According to LAK on r2SCAN geometries, an O atom (neighbours Ga at 1.86 Å (which has 4 O), Ga at 1.87 Å (3 O), Ga at 1.94 Å (4 O); 3.0 Å from the defect) at an O vacancy holding two H (charge +1; as H2; the missing O was bonded to 1 Ga and 2 Zn; nearest metals Ga at 1.8 Å, Zn at 2.6 Å, Zn at 2.8 Å, In at 3.1 Å and Ga at 3.7 Å) in low-density amorphous structure of InGaZnO₄ at 4.75 grams per cubic centimetre (remark: not checked against measurements; a learned potential made the glass; the structure isn't a minimum in HSE06; this form is never the stable one in HSE06) has an isotropic ¹⁷O hyperfine constant a_iso of -47.3 MHz, a principal ¹⁷O hyperfine coupling constant of smallest magnitude of -35.6 MHz, a principal value of A(¹⁷O) with the second-largest magnitude of -35.9 MHz and a largest-magnitude ¹⁷O A-tensor principal component of -70.2 MHz.